First-principles data

r2SCAN+rVV10 with HSE06 band edges run on Os(0001)/1L-ZrS2 (remark: this method failed a lab check: a barrier's change between two contacts, against spectra) finished: n-type Schottky barrier height = 0.573 eV, p-type Schottky barrier height = 1.41 eV
r2SCAN+rVV10 run on I4/mmm PbF4(001) on Fd-3m ZnGa2O4(100) finished: ideal work of separation (W_sep) = 1.93 J/m^2, shortest nearest-neighbor distance across the interface = 1.87 Å, interface dipole barrier = 0.158 eV